formula  space group  system  method  remark  result
the first transition state in the aqueous oxidation of the Si-Si bond of SiH(OH)-SiH2 in the ring SiH(OH)(SiH2)3 (a cluster model of amorphous silicon) by peracetic acid  -  3 further explicit waters, etchant at 1 mol/L, multistep oxidation; at this point: Si-O forms and H transfer  B3LYP-D4/C-PCM  -  Si–Si distance to the leaving group 2.374 Å; unsigned wavenumber of the imaginary mode 525 cm^-1; forming Si–O bond distance 2.156 Å; entering group–reaction centre–leaving group angle 84 deg
the second intermediate in the aqueous cleavage of the Si-Si bond of SiH(OH)-SiH2 in the ring SiH(OH)(SiH2)4 (a cluster model of amorphous silicon) by F⁻  -  3 further explicit waters, etchant at 1 mol/L, associative path; at this point: with the bond broken and a new group on the center  B3LYP-D4/C-PCM  -  Si–Si distance to the leaving group 5.149 Å; Si–F bond distance (new bond) 1.640 Å; angle subtended at the central atom by the added group and the leaving group 137 deg
second intermediate in the aqueous cleavage of the Si-Si bond of Si(SiH3)2(OH)-SiH3 (a cluster model of silicon) by F⁻ with NH4⁺  -  3 further explicit waters, etchant at 1 mol/L, its parts already together, associative path; at this point: with the bond broken and a new group on the center  B3LYP-D4/C-PCM  -  Si–Si distance to the leaving group 4.133 Å; Si–F bond distance (new bond) 1.657 Å; angle subtended at the central atom by the added group and the leaving group 92 deg
second intermediate in the aqueous cleavage of the Si-Si bond of SiH3-SiH3 (a cluster model of silicon) by OH⁻ with N(CH3)4⁺  -  3 further explicit waters, etchant at 1 mol/L, its parts already together, associative path; at this point: with the bond broken and a new group on the center  B3LYP-D4/C-PCM  -  Si–Si distance to the leaving group 4.114 Å; Si–O bond distance (new bond) 1.661 Å; angle subtended at the central atom by the added group and the leaving group 47 deg
first transition state in the aqueous oxidation of the Si-Si bond of Si(SiH3)(PH2)(OH)-SiH3 (a cluster model of silicon with phosphorus) by peracetic acid  -  3 further explicit waters, etchant at 1 mol/L, multistep oxidation; at this point: Si-O forms and H transfer  B3LYP-D4/C-PCM  -  Si–Si distance to the leaving group 2.355 Å; unsigned wavenumber of the imaginary mode 294 cm^-1; forming Si–O bond distance 2.208 Å; entering group–reaction centre–leaving group angle 82 deg
first transition state in the aqueous cleavage of the Si-Si bond of SiH3-SiH3 (a cluster model of silicon) by OH⁻  -  3 further explicit waters, etchant at 1 mol/L, associative path; at this point: Si-O forms  B3LYP-D4/C-PCM  -  Si–Si distance to the leaving group 2.337 Å; unsigned wavenumber of the imaginary mode 108 cm^-1; forming Si–O bond distance 2.357 Å; entering group–reaction centre–leaving group angle 79 deg
second transition state in the aqueous cleavage of the Si-Si bond of SiH2-Si on an edge of a ten-atom cage cut from silicon and capped with H, as on a (100) face (a cluster model of silicon) by OH⁻  -  3 further explicit waters, etchant at 1 mol/L, associative path; at this point: Si-Si breaks  B3LYP-D4/C-PCM  -  Si–Si distance to the leaving group 2.504 Å; unsigned wavenumber of the imaginary mode 79 cm^-1
first intermediate in the aqueous cleavage of the Si-Si bond of SiF3-Si(SiH3)3 (a cluster model of silicon) by OH⁻  -  3 further explicit waters, etchant at 1 mol/L, associative path; at this point: adduct  B3LYP-D4/C-PCM  -  Si–Si distance to the leaving group 2.354 Å; Si–O bond distance (new bond) 1.671 Å; angle subtended at the central atom by the added group and the leaving group 122 deg
the intermediate in the aqueous oxidation of the Si-Si bond of SiH2(OH)-Si(SiH3)(GeH3)2 (a cluster model of SiGe) by HO2⁻  -  3 further explicit waters, etchant at 1 mol/L, multistep oxidation; at this point: adduct  B3LYP-D4/C-PCM  -  Si–Si distance to the leaving group 2.384 Å
cubic copper (Cu)  No. 225  pair of Si atoms, each substituting for Cu,, 108-atom host supercell  r2SCAN meta-GGA  -  d(Si–Si) in the lowest-energy structure found 5.08 Å
first transition state in the aqueous oxidation of the Si-Si bond of Si(SiH3)(CH3)(OH)-SiH3 (a cluster model of silicon with carbon) by HO2⁻  -  3 further explicit waters, etchant at 1 mol/L, multistep oxidation; at this point: Si-O forms  B3LYP-D4/C-PCM  -  Si–Si distance to the leaving group 2.355 Å; unsigned wavenumber of the imaginary mode 63 cm^-1; forming Si–O bond distance 2.406 Å; entering group–reaction centre–leaving group angle 81 deg
second transition state in the aqueous oxidation of the Si-Si bond of SiH2(OH)-SiH2PH2 (a cluster model of phosphorus-doped silicon) by peracetic acid  -  3 further explicit waters, etchant at 1 mol/L, multistep oxidation; at this point: Si-O forms, Si-Si breaks and O-O breaks  B3LYP-D4/C-PCM  -  Si–Si distance to the leaving group 2.413 Å; unsigned wavenumber of the imaginary mode 382 cm^-1
second intermediate in the aqueous cleavage of the Si-Si bond of SiH2(SiH3)-SiH3 (a cluster model of silicon) by water (helped by ethylenediamine)  -  3 further explicit waters, etchant at 1 mol/L, associative path; at this point: with the bond broken and a new group on the center  B3LYP-D4/C-PCM  -  Si–Si distance to the leaving group 6.294 Å; Si–O bond distance (new bond) 1.656 Å; angle subtended at the central atom by the added group and the leaving group 12 deg
the first transition state in the aqueous cleavage of the Si-Si bond of SiH2-SiH2 in the ring SiH2(SiH2)5 (a cluster model of amorphous silicon) by water  -  3 further explicit waters, in pure water, associative path; at this point: Si-O forms and 2 H transfers  B3LYP-D4/C-PCM  -  Si–Si distance to the leaving group 2.352 Å; unsigned wavenumber of the imaginary mode 414 cm^-1; forming Si–O bond distance 1.900 Å; entering group–reaction centre–leaving group angle 91 deg
the second intermediate in the aqueous oxidation of the Si-Si bond of Si(GeH3)(SiH3)(OH)-SiH3 (a cluster model of SiGe) by peracetic acid  -  3 further explicit waters, etchant at 1 mol/L, multistep oxidation; at this point: adduct  B3LYP-D4/C-PCM  -  Si–Si distance to the leaving group 2.366 Å
the first transition state in the aqueous oxidation of the Si-Si bond of SiH(GeH3)(SiH3)-SiH3 (a cluster model of SiGe) by HO2⁻  -  3 further explicit waters, etchant at 1 mol/L, multistep oxidation; at this point: Si-O forms  B3LYP-D4/C-PCM  the vibrations don't confirm a saddle  Si–Si distance to the leaving group 2.341 Å; unsigned wavenumber of the imaginary mode 21 cm^-1
aqueous Si(OSiH3)(SiH3)2-SiH3  -  before any attack on the bond shown by the dash  B3LYP-D4/C-PCM  -  Si–Si distance to the leaving group 2.354 Å
first transition state in the aqueous cleavage of the Si-Si bond of Si(SiH3)F2-SiH3 (a cluster model of silicon) by HCl  -  3 further explicit waters, etchant at 1 mol/L, its parts already together, associative path; at this point: Si-Cl forms and H transfer  B3LYP-D4/C-PCM  -  Si–Si distance to the leaving group 2.348 Å; unsigned wavenumber of the imaginary mode 296 cm^-1; forming Si–Cl bond distance 2.910 Å; entering group–reaction centre–leaving group angle 76 deg
second transition state in the aqueous cleavage of the Si-Si bond of SiH2(SiH3)-SiH3 (a cluster model of silicon) by water (helped by NH3)  -  3 further explicit waters, etchant at 1 mol/L, associative path; at this point: Si-Si breaks  B3LYP-D4/C-PCM  -  Si–Si distance to the leaving group 2.850 Å; unsigned wavenumber of the imaginary mode 111 cm^-1
the second intermediate in the aqueous cleavage of the Si-Si bond of SiH(OH)-SiH2 in the ring SiH(OH)(SiH2)3 (a cluster model of amorphous silicon) by HF2⁻  -  3 further explicit waters, etchant at 1 mol/L, associative path; at this point: with the bond broken and a new group on the center  B3LYP-D4/C-PCM  -  Si–Si distance to the leaving group 4.170 Å; Si–F bond distance (new bond) 1.643 Å; angle subtended at the central atom by the added group and the leaving group 154 deg
second transition state in the aqueous oxidation of the Si-Si bond of Si(OSiH3)(SiH3)(OH)-SiH3 (a cluster model of silicon with oxygen) by HO2⁻  -  3 further explicit waters, etchant at 1 mol/L, multistep oxidation; at this point: Si-O forms, Si-Si breaks, O-O breaks and H transfer  B3LYP-D4/C-PCM  -  Si–Si distance to the leaving group 2.478 Å; unsigned wavenumber of the imaginary mode 354 cm^-1
third transition state in the aqueous cleavage of the Si-Si bond of Si(SiH3)(OH)2-SiH3 (a cluster model of silicon) by water (helped by ethylenediamine)  -  3 further explicit waters, etchant at 1 mol/L, associative path; at this point: H transfer  B3LYP-D4/C-PCM  -  Si–Si distance to the leaving group 4.128 Å; unsigned wavenumber of the imaginary mode 554 cm^-1
the first transition state in the aqueous oxidation of the Si-Si bond of SiH(OH)2-SiH3 (a cluster model of silicon) by HO2⁻  -  3 further explicit waters, etchant at 1 mol/L, multistep oxidation; at this point: Si-O forms  B3LYP-D4/C-PCM  -  Si–Si distance to the leaving group 2.351 Å; unsigned wavenumber of the imaginary mode 82 cm^-1; forming Si–O bond distance 2.225 Å; entering group–reaction centre–leaving group angle 79 deg
oxidative addition (OA) saddle point of the gas-phase reaction RuCl2(CO)2 + Si2H6 → Ru(SiH3)2Cl2(CO)2  -  via the spin-triplet route  ωB97X-D3(BJ)  -  Si–Si distance of the bond being broken 2.49 Å; Mayer bond index of the cleaving Si–Si bond 0.59; Ru-Si distance (shorter forming bond) 2.52 Å; Ru-Si Mayer bond order (shorter forming bond) 0.59; Ru-Si distance (longer forming bond) 2.64 Å; Ru-Si Mayer bond order (longer forming bond) 0.47
first transition state in the aqueous cleavage of the Si-Si bond of SiH2(OH)-SiF3 (a cluster model of silicon) by F⁻  -  3 further explicit waters, etchant at 1 mol/L, associative path; at this point: Si-F forms  B3LYP-D4/C-PCM  -  Si–Si distance to the leaving group 2.331 Å; unsigned wavenumber of the imaginary mode 86 cm^-1; forming Si–F bond distance 2.257 Å; entering group–reaction centre–leaving group angle 78 deg
second transition state in the aqueous oxidation of the Si-Si bond of Si(SiH3)F2-SiH3 (a cluster model of silicon) by peracetic acid  -  3 further explicit waters, etchant at 1 mol/L, multistep oxidation; at this point: Si-O forms, Si-Si breaks and O-O breaks  B3LYP-D4/C-PCM  -  Si–Si distance to the leaving group 2.441 Å; unsigned wavenumber of the imaginary mode 467 cm^-1
second transition state in the aqueous cleavage of the Si-Si bond of SiH2-SiH2 in the ring SiH2(SiH2)3 (a cluster model of amorphous silicon) by water  -  3 further explicit waters, in pure water, direct path with no adduct; at this point: 2 H transfers  B3LYP-D4/C-PCM  -  Si–Si distance to the leaving group 4.933 Å; unsigned wavenumber of the imaginary mode 515 cm^-1
the intermediate in the aqueous oxidation of the Si-Si bond of SiH(GeH3)(SiH3)-SiH3 (a cluster model of SiGe) by H2O2  -  3 further explicit waters, etchant at 1 mol/L, multistep oxidation; at this point: with the bond whole  B3LYP-D4/C-PCM  -  Si–Si distance to the leaving group 2.361 Å
the intermediate in the aqueous cleavage of the Si-Si bond of Si(SiH3)(NH2)(OH)-SiH3 (a cluster model of silicon with nitrogen) by water  -  3 further explicit waters, in pure water, associative path; at this point: adduct  B3LYP-D4/C-PCM  -  Si–Si distance to the leaving group 2.353 Å
the intermediate in the aqueous oxidation of the Si-Si bond of SiH(OH)-Si on an edge of a ten-atom cage cut from silicon and capped with H, as on a (100) face (a cluster model of silicon) by peracetic acid  -  3 further explicit waters, etchant at 1 mol/L, multistep oxidation; at this point: adduct  B3LYP-D4/C-PCM  -  Si–Si distance to the leaving group 2.353 Å
the third transition state in the aqueous cleavage of the Si-Si bond of Si(OH)3-SiH3 (a cluster model of silicon) by HF2⁻ with NH4⁺  -  3 further explicit waters, etchant at 1 mol/L, its parts already together, associative path; at this point: Si-F forms and H transfer  B3LYP-D4/C-PCM  -  Si–Si distance to the leaving group 5.711 Å; unsigned wavenumber of the imaginary mode 197 cm^-1; forming Si–F bond distance 2.263 Å; entering group–reaction centre–leaving group angle 56 deg
third transition state in the aqueous cleavage of the Si-Si bond of Si(OH)3-SiH3 (a cluster model of silicon) by water  -  3 further explicit waters, in pure water, associative path; at this point: 3 H transfers  B3LYP-D4/C-PCM  -  Si–Si distance to the leaving group 4.087 Å; unsigned wavenumber of the imaginary mode 800 cm^-1